Calculated properties

(1 1 0) PdAl₂ surface [I4/mmm] | r2SCAN meta-GGA | workfunction 4.36 eV
(1 3 1) Pd₅Au₄Al surface [Cmmm] | DFT (PBEsol) | workfunction 5.03 eV
(112̄0) HoErTaB₆ surface [P6̄m2] | r2SCAN+rVV10 | workfunction 4.28 eV
(2 1 1) ordered Sn₀.₂Ge₀.₈ surface [I4₁/a] | r2SCAN+rVV10 | workfunction 4.52 eV
(1 3 1) Sc₂Hf₃P₆ surface [C2/m] | r2SCAN meta-GGA | workfunction 4.65 eV
(112̄1) LaFe₃Pt₂ surface [P6/mmm] | r2SCAN meta-GGA | workfunction 3.67 eV
(0 1 0) Ta₅CuAu₄ surface [Cmmm] | DFT (PBEsol) | workfunction 4.82 eV
(011̄3) Ac₃O₄ surface [P3̄m1] | r2SCAN meta-GGA | workfunction 1.91 eV
(1 0 1) TaCuGa₂ surface [P4/mmm] | r2SCAN meta-GGA | workfunction 4.33 eV
(1 3 1) V₅B₆ surface [Cmmm] | r2SCAN meta-GGA | workfunction 4.67 eV
(101̄0) La₆IrGa₂ surface [P6̄2m] | DFT (PBEsol) | workfunction 2.58 eV
LiCu3 [Pmmn], (102) surface | r2SCAN meta-GGA | workfunction 3.93 eV
Ni2MnIn [Fm-3m], (331) surface | r2SCAN meta-GGA | workfunction 4.28 eV
(101̄1) Hf₅Sn₃ surface [P6₃/mcm] | r2SCAN meta-GGA | workfunction 3.75 eV
(101̄0) MgReN₂ surface [P6₃/mmc] | r2SCAN meta-GGA | workfunction 3.83 eV
(0 1 0) LiGeB₆ surface [Cmce] | DFT (PBEsol) | workfunction 4.61 eV
RbMnZnAs2 [P42/mmc], (001) surface | r2SCAN meta-GGA | workfunction 1.68 eV
(101̄0) Ni₅CuGe₃ surface [P6₃/mcm], treated as non-magnetic | r2SCAN meta-GGA | workfunction 4.90 eV
Hf4AsN4Te [P-3m1], (0001) surface | r2SCAN meta-GGA | workfunction 5.36 eV
(0 1 0) CaSc₄InN₃ surface [Cmcm] | r2SCAN meta-GGA | workfunction 2.41 eV
(1 1 0) NbPt surface [Pmmn] | r2SCAN meta-GGA | workfunction 4.71 eV
HfGe [Pnma], (001) surface | r2SCAN meta-GGA | workfunction 4.07 eV
(1 1 1) HfZr₂ surface [Cmcm] | r2SCAN meta-GGA | workfunction 3.36 eV
TiW4C5 [R-3m], (10-14) surface | r2SCAN meta-GGA | workfunction 4.97 eV